Computed values

SrO (space group P63/mmc), relaxed from P63/mmc by r²SCAN -> ε(0) 9; vs observed: SrO (Fm-3m): static permittivity = 13.3 (273 K, at 2 MHz)
YVB4 (space group P6/mmm) by MS-B86bl -> formation energy from the elements -0.7 eV atom⁻¹
Al7NP3As3 (space group R3m) by WC (remark: doubtful: the gap is so narrow that the bands may be inverted) -> electron band mass 0.17 m_e
Sc2ZrZnCu2Al3 (space group Amm2) by LDA (remark: doubtful: it includes the strain energy of another functional's geometry) -> formation energy from the elements -0.4 eV atom⁻¹
NaAuICl (space group R3m) by optPBE-vdW (remark: without LO-TO splitting) -> ω_max(Γ) 283 cm⁻¹
LuYO3 (space group P21/m), using the LaYO3 cell parameters by PBEsol -> lowest ω_opt(Γ) (< 0 if imaginary) -52.54 cm⁻¹, average ε∞ 3.558, n∞ (orientational average) 1.886
MnNb (space group Pm-3m) by PBEsol -> cell volume per atom 14 Å3/atom
Ga5N2PAs2 (space group R3m) by rev-vdW-DF2 -> calculated electronic band gap 0.0 eV
Li2LaInO4 (space group I-42m) by GAM -> directionally averaged hole effective mass (harmonic mean) 2.048 m_e, Voigt–Reuss–Hill shear modulus 29.56 GPa, VRH-averaged elastic modulus E 77.49 GPa, second-order elastic constant C11 181.1 GPa, second-order elastic constant C12 55.81 GPa
Zr3Co (space group Cmcm) by PBEsol -> lowest ω_opt(Γ) (< 0 if imaginary) 82.57 cm⁻¹
rutile IrO2, uniaxial strain ∥ [100]: +2% by mBEEF -> DOS near EF (about ±0.2 eV) 0.485 states/eV per atom, strain energy per atom 1.543 meV/atom, tension-positive uniaxial stress 2.566 GPa
Ga4NP2Bi (space group Pmm2) by PBEsol -> lowest ω_opt(Γ) (< 0 if imaginary) 38.20 cm⁻¹
Li3HF2 (space group C2/c) by PBEsol -> directionally averaged hole effective mass (harmonic mean) 2.353 m_e, Voigt–Reuss–Hill shear modulus 48.80 GPa, VRH-averaged elastic modulus E 114.7 GPa, ω_max(Γ) of the simulation cell 992.0 cm⁻¹, ΔE_mix vs. Fm-3m LiF and Fm-3m LiH 18.64 meV/atom, isotropic Poisson ratio (VRH) 0.175
Tl2Na2TiTe4 (space group C222), using the Cs2Na2TiTe4 cell parameters by r²SCAN (remark: without LO-TO splitting) -> ω_max(Γ) 287 cm⁻¹
VN2S6 (space group R3) by LDA (remark: doubtful: this method may have relaxed the cell to another structure than the given one) -> lowest ω_opt(Γ) (< 0 if imaginary) 99.65 cm⁻¹
SnGe3 (space group P3m1), -3% uniaxial strain along [11-20], other dimensions held by r2SCAN-L -> calculated electronic band gap 0.0 eV
K2BiRuO6 (space group Fm-3m) by PBEsol+DMFT -> maximum long-time d-shell magnetic moment in the paramagnetic phase 1.347 Bohr magnetons, largest unscreened (instantaneous) d-shell local moment 2.056 Bohr magnetons
Zr2Ti2BiSb (space group I4mm) by r²SCAN -> DOS near EF (about ±0.2 eV) 0.630 states/eV per atom
Nb2Pd2LiAg (space group Amm2), using the Zr2Pd2LiAg cell parameters by LDA -> DOS near EF (about ±0.2 eV) 0.796 states/eV per atom
BeMg3Se4 (space group I-42m) by MACE-MPA-0 (machine-learned potential) (remark: without LO-TO splitting) -> ω_max(Γ) 444 cm⁻¹
Sn2Si2Ge (space group R3m) by r²SCAN -> formation energy from the elements 0.1 eV atom⁻¹
C2H3AgClN (space group P21/m), 1.5 GPa by HSE06+D3(BJ) -> calculated electronic band gap 4.4 eV
FeCo2PdN (space group P4/mmm), +2.25% [110]/[001] shear strain by HSE06 -> calculated electronic band gap 0.0 eV
Sr2LiO2Br (space group R-3m) by SevenNet-l3i5 (machine-learned potential) -> formation energy from the elements -2.3 eV atom⁻¹